Computed values

We ran rev-vdW-DF2 on Ir substituting for one Ni atom at a depth of 4.3 Å in Al-terminated NiAl(100) and found that its h_Ir above the clean-surface top atomic plane is -4.27 angstrom, its deviation of the iridium atom from the regular lattice position is 0.04 angstrom, its d_min(Ir–Al) is 2.54 angstrom, its d_min(Ir–Ni) is 2.87 angstrom, its Bader charge on Ir is -3.10 e and its maximal displacement magnitude among host atoms is 0.09 angstrom. We ran rev-vdW-DF2 on a substitutional Ir atom in the top layer of Pd(111) and found that its h_Ir above the clean-surface top atomic plane is -0.17 angstrom, its deviation of the iridium atom from the regular lattice position is 0.17 angstrom, its d_min(Ir–Pd) is 2.65 angstrom, its Bader charge on Ir is -0.03 e and its maximal displacement magnitude among host atoms is 0.04 angstrom. We ran rev-vdW-DF2 on Ir in place of one Si atom 3.0 Å below the Si-terminated NiSi2(111) surface and found that its h_Ir above the clean-surface top atomic plane is -2.87 angstrom, its deviation of the iridium atom from the regular lattice position is 0.17 angstrom, its d_min(Ir–Si) is 2.49 angstrom, its d_min(Ir–Ni) is 2.58 angstrom, its Bader charge on Ir is -0.91 e and its maximal displacement magnitude among host atoms is 0.47 angstrom.